DFT results

At the DFT-PBEsol level, ordered SnTe₀.₇₅Se₀.₂₅ (Pm3̄m, cubic) (remark: doubtful: the cell and its end members may not have kept one structure) shows an enthalpy of mixing ΔH_mix from the Fm3̄m end members SnTe and SnSe of 22.85 meV/atom.